According to r2SCAN, P substituting for As in Sc8As3SeS4 in R-3m (1 in 6) has a density of states within about 0.4 eV of the Fermi energy of 0.414 states/eV per atom.
At the HSE06 level, a neutral Sc vacancy defect (Vac_Sc) (14-fold site) in Mg5Sc3 in Cmmm (simulation box of 32 atoms) shows a density of states within about 0.4 eV of the Fermi energy of 0.653 states/eV per atom.
At the PBEsol level, Ni5Sn in R32 (remark: doubtful: the average over energy may be far from the value at the Fermi level itself, and can even change the other way) shows a density of states within about 0.4 eV of the Fermi energy of 1.514 states/eV per atom.
At the BLYP level, Zr replacing Hf (Zr_Hf) in HfCu4Zn in F-43m (1 out of 4) shows a density of states within about 0.4 eV of the Fermi energy of 0.318 states/eV per atom.
According to r2SCAN+rVV10, a neutral B-on-Ni antisite (B_Ni) in HfNi2B2 in I4/mmm (simulation box of 25 atoms) has a density of states within about 0.4 eV of the Fermi energy of 0.487 states/eV per atom.
At the PBEsol level, a neutral O interstitial (O_i) in Ba4Ni in Fdd2 (simulation box of 30 atoms) shows a density of states within about 0.4 eV of the Fermi energy of 0.967 states/eV per atom.
According to PBEsol, a neutral C interstitial in Mg12In3Bi in P4/mmm (32-atom cell) (remark: doubtful) has a density of states within about 0.4 eV of the Fermi energy of 0.389 states/eV per atom.
According to r2SCAN+rVV10, Al replacing Ge (Al_Ge) (8-fold site) in Pd25Ge9 in P-3 (1 out of 9) has a density of states within about 0.4 eV of the Fermi energy of 0.415 states/eV per atom.
At the PBEsol level, Ca2BiAs in P4/mmm shows a density of states within about 0.4 eV of the Fermi energy of 0.415 states/eV per atom.
At the SCAN+rVV10 level, a neutral Si-on-Fe antisite in MnFeSi2 in P4/mmm (32-atom cell) (remark: doubtful: a missing or small moment may come from starting with too little spin, or none) shows a density of states within about 0.4 eV of the Fermi energy of 0.577 states/eV per atom.
At the r2SCAN level, MnFeNiGa in F-43m shows a density of states within about 0.4 eV of the Fermi energy of 0.636 states/eV per atom, a spin polarisation near the Fermi level of 52.80 %, a maximum site-projected spin moment of 3.184 μB and an orbital part of the moment on the most strongly magnetic element of 0.019 μB.
At the optB88-vdW level, a neutral Mo vacancy defect (Vac_Mo) (14-fold site) in ZrTa5Mo6 in C2/m (simulation box of 24 atoms) shows a density of states within about 0.4 eV of the Fermi energy of 0.963 states/eV per atom.
According to HSE06, Ti substituting for Nb in TaNbW2 in F-43m (1 in 8) has a density of states within about 0.4 eV of the Fermi energy of 0.638 states/eV per atom.
At the r2SCAN level, Li3LaAg4 in C2/m shows a density of states within about 0.4 eV of the Fermi energy of 0.415 states/eV per atom.
According to r2SCAN, a neutral S vacancy (site 2 of 5) in TiSn3S5Se3 in P1 (24-atom cell) has a density of states within about 0.4 eV of the Fermi energy of 0.133 states/eV per atom.
According to HSE06, Ni2ZnSn4 in C2/m has a density of states within about 0.4 eV of the Fermi energy of 0.298 states/eV per atom.
At the PBEsol level, a neutral O interstitial (O_i) in PtCu6 in R-3 (simulation box of 28 atoms) shows a density of states within about 0.4 eV of the Fermi energy of 0.317 states/eV per atom.
At the rev-vdW-DF2 level, a neutral W vacancy defect (Va_W) in V2WSi6 in C222 (simulation box of 36 atoms) shows a density of states within about 0.4 eV of the Fermi energy of 0.405 states/eV per atom.
At the r2SCAN level, Mn substituting for Pt in Y3Pt2AuZn3 in P31m (1 in 6) shows a density of states within about 0.4 eV of the Fermi energy of 0.640 states/eV per atom, a spin polarisation near the Fermi level of -2.71 %, a net spin magnetic moment per cell of 3.067 μB and a maximum site-projected spin moment of 3.943 μB.
According to HSE06, Ni5Ge3 in P6_3/mcm has a density of states within about 0.4 eV of the Fermi energy of 0.264 states/eV per atom.
At the HSE06 level, NiAs-type AlP shows a density of states within about 0.4 eV of the Fermi energy of 0.099 states/eV per atom.
At the HSE06 level, a neutral Xe interstitial (Xe_i) in BaCo2Ga9 in P6/mmm (simulation box of 24 atoms) shows a density of states within about 0.4 eV of the Fermi energy of 0.202 states/eV per atom.
At the r2SCAN level, IrRh2CoO8 in Cmmm shows a density of states within about 0.4 eV of the Fermi energy of 0.512 states/eV per atom.
At the PBEsol level, a neutral Ti vacancy defect (Vac_Ti) in ScTiN in Pnma (simulation box of 24 atoms) shows a density of states within about 0.4 eV of the Fermi energy of 0.809 states/eV per atom.